Computed values

| compound | space group | system | theory | remark | result |
|---|---|---|---|---|---|
| diamond cubic silicon | Fd-3m | Zn(Si)–Ni(i) pair, overall spin moment 2 μB when the defect charge is 0, 1 μB when it is -1 | r²SCAN | the spin is unsure; such values missed their lab check | emission FWHM at 0 K for electron capture in charge state 0 0.08 eV; luminescence band width at 0 K for capture of a hole by the defect with charge -1 0.09 eV |
| α-gallium nitride | - | point defect Ir(Ga), overall spin moment 0 μB when the defect charge is +2, 1 μB when it is +1 | DD-r2SCAN | such values missed their lab check | emission FWHM at 0 K for electron capture in charge state +2 0.42 eV; luminescence band width at 0 K for capture of a hole by the defect with charge +1 0.42 eV |
| m-hafnium oxide | - | Nb(Hf)–V(O) pair, oxygen site having 4 hafnium neighbours, mean distance 2.20 Å, excess of spin-up over spin-down worth 0 μB at charge +1 and 1 μB at charge 0 | r²SCAN | the host also self-traps holes; such values missed their lab check | luminescence band width at 0 K for capture of a hole by the defect with charge 0 0.48 eV |
| alpha-quartz SiO2 | P3221 | Pb on Si's site, net spin 0 μB at charge 0 and 1 μB at charge -1 | HSE | such values missed their lab check | emission FWHM at 0 K for electron capture in charge state 0 0.53 eV; luminescence band width at 0 K for capture of a hole by the defect with charge -1 0.59 eV |
| β-silicon nitride | - | point defect C(i), total magnetic moment 1 μB for q = -1 and 0 μB for q = -2, metastable configuration at q = -1 | r²SCAN | such values missed their lab check | emission FWHM at 0 K for electron capture in charge state -1 0.42 eV; luminescence band width at 0 K for capture of a hole by the defect with charge -2 0.57 eV |
| zinc-blende indium phosphide | F-43m | point defect V(P), overall spin moment 0 μB when the defect charge is +3, 1 μB when it is +2 | HSE | one charge is never the lowest (negative U); such values missed their lab check | emission FWHM at 0 K for electron capture in charge state +3 0.15 eV |
| cubic diamond (carbon) | - | point defect Os(C), overall spin moment 0 μB when the defect charge is 0, 1 μB when it is -1 | HISS | such values missed their lab check | luminescence band width at 0 K for capture of a hole by the defect with charge -1 0.25 eV |
| 4H-SiC | P63mc | interstitial Ta, net spin 0 μB at charge +3 and 1 μB at charge +2 | DD-r2SCAN | such values missed their lab check | emission FWHM at 0 K for electron capture in charge state +3 0.35 eV; luminescence band width at 0 K for capture of a hole by the defect with charge +2 0.33 eV |
| monoclinic zirconia | - | point defect Te(O), oxygen site having 4 zirconium neighbours, mean distance 2.21 Å, excess of spin-up over spin-down worth 1 μB at charge +3 and 0 μB at charge +2, charge +2 relaxed to a metastable form | DD-r2SCAN | it has rearranged away from the named sites; one charge is never the lowest (negative U); such values missed their lab check | emission FWHM at 0 K for electron capture in charge state +3 0.55 eV |
| monoclinic InGaZnO4 (IGZO) | P2/m | Li(Zn)–V(In) pair, ordered cation arrangement, at the In site with 6 O nearest neighbours, mean distance 2.19 Å, net magnetization 2 μB in charge state -2 and 1 μB in charge state -3 | HISS | one charge is never the lowest (negative U); the pair isn't bound at some charges; such values missed their lab check | luminescence band width at 0 K for capture of a hole by the defect with charge -3 0.50 eV |
| bixbyite indium oxide | - | point defect Ni(In), indium site having 6 oxygen neighbours, mean distance 2.18 Å, excess of spin-up over spin-down worth 0 μB at charge +1 and 1 μB at charge 0 | HISS | a lower electronic state was found; such values missed their lab check | emission FWHM at 0 K for electron capture in charge state +1 0.51 eV |
| monoclinic gallium oxide | - | point defect N(O), oxygen site having 3 gallium neighbours, mean distance 1.87 Å, excess of spin-up over spin-down worth 1 μB at charge 0 and 0 μB at charge -1, charge -1 relaxed to a metastable form | r²SCAN | the host also self-traps holes; such values missed their lab check | luminescence band width at 0 K for capture of a hole by the defect with charge -1 0.53 eV |
| diamond-cubic germanium | - | point defect Se(Ge), overall spin moment 0 μB when the defect charge is +2, 1 μB when it is +1 | HSE | such values missed their lab check | emission FWHM at 0 K for electron capture in charge state +2 0.05 eV; luminescence band width at 0 K for capture of a hole by the defect with charge +1 0.05 eV |